Simulation summary

[rev-vdW-DF2 on r2SCAN+rVV10 geometries] one Ir atom on free-standing monolayer 1H-MoSe2 with a vacancy of one Mo and three of its Se neighbours (cut from the upper face) (remark: not checked against measurements; the top is a crossing of two electronic states; leaving the opening costs more): barrier to pass through the sheet from where it lands (from above) = 0.14 eV, barrier to pass through the sheet from where it lands (from below) = 0.04 eV
[hybrid DFT (HSE06)] substitutional Ti on an Hf site near the amorphous HfO2/amorphous SiO2 interface, 0.4 Å from interface 2 in a-HfO2, coordinated by 7 O (remark: one site in one model): net spin moment (charge state 0) = 0.00 μB, length of the Ti atom's shortest bond, to O (charge state 0) = 1.78 Å, intrinsic atomic orbital (IAO) charge of the Ti atom (charge state 0) = 1.59 e
[DD-r2SCAN] ferroelectric orthorhombic HfO2, F_O defect, minimum-energy configuration at every charge state (remark: not checked against measurements): lowest principal value of the elastic dipole (positive if it expands the crystal) (charge +1, Fermi level at the valence band top) = -3.3 eV, middle principal value of the elastic dipole (positive if it expands the crystal) (charge +1, Fermi level at the valence band top) = 1.4 eV, highest principal value of the elastic dipole (positive if it expands the crystal) (charge +1, Fermi level at the valence band top) = 3.1 eV
[r2SCAN+rVV10] freestanding (111)-oriented monoclinic Hf0.5Zr0.5O2 (P21/c) thin film with a thickness of 5 cation layers, cations ordered in alternating Hf and Zr planes, 2 H2O per surface, in-plane cell area 49 Å² (remark: not checked against measurements; sensitive to the arrangement of H): spacing between cation layers 1 and 2 (counted from the face with the higher vacuum level) = 2.835 Å, spacing between cation layers 2 and 3 (counted from the face with the higher vacuum level) = 2.829 Å, spacing between cation layers 3 and 4 (counted from the face with the higher vacuum level) = 2.830 Å, spacing between cation layers 4 and 5 (counted from the face with the higher vacuum level) = 2.832 Å